First-principles data

ScPt₂Ag (#123) by hybrid DFT (HSE06) (remark: doubtful: it includes the strain energy of another functional's geometry) => formation enthalpy -0.94 eV/atom
LaMn₂Si₂C (#123), in the ferromagnetic phase by TM (remark: doubtful: it includes the strain energy of another functional's geometry) => formation enthalpy -0.55 eV/atom
Zr₂Pt₂GaAl (#187) by PET-OMat-S (machine-learned potential) => formation enthalpy -0.95 eV/atom
Pt₄Se (#114) by DFT (LDA) (remark: doubtful: it includes the strain energy of another functional's geometry) => formation enthalpy 0.26 eV/atom
SrSiS₃ (#221) by MACE-MPA-0 (machine-learned potential) => formation enthalpy -0.91 eV/atom
Cr₃Fe (#194) by DFT (PBEsol) => formation enthalpy 0.28 eV/atom
SrAgPb (#189) by DFT (PBEsol) => formation enthalpy -0.38 eV/atom
ZrV3Co4Ge4 (Pm) by N12 => formation enthalpy -0.59 eV/atom
AuCN (P6mm) by PBEsol+D3(BJ) (remark: doubtful: it relaxed to a cell whose proportions differ from the given one's by over 8%) => formation enthalpy 0.53 eV/atom
Pb₂Sb₂S₃Po₂ (#164) by DFT (LDA) => formation enthalpy -0.35 eV/atom
Zn2Sn2SiO8 (C2/m) by DFT (r2SCAN) => formation enthalpy -1.86 eV/atom
KRhSe₂ (#166) by DFT (PBEsol) => formation enthalpy -0.73 eV/atom